Computed values

Within r²SCAN, ordered Rb$_{0.75}$Li$_{0.25}$Pb [Cmcm] is found to have a density of 5.72 g/cm³, an energy above competing phases of -18 meV/atom and a cohesive energy of 2.26 eV/atom.
Within r²SCAN, Ni$_{3}$Pb$_{4}$Sc$_{4}$ [R3] is found to have a density of 7.94 g/cm³, a cohesive energy of 3.95 eV/atom and a states at Fermi level of 0.61 per eV per atom.
Within r²SCAN, FeSbTi [F$\bar{4}$3m] is found to have a density of 6.93 g/cm³, an energy above competing phases of 21 meV/atom, a cohesive energy of 4.31 eV/atom and a states at Fermi level of 0.40 per eV per atom.
Within r2SCAN+rVV10, CaPb [P4/mmm] is found to have a density of 7.11 g/cm³, an energy above competing phases of -49 meV/atom, a cohesive energy of 3.32 eV/atom and a states at Fermi level of 0.32 per eV per atom.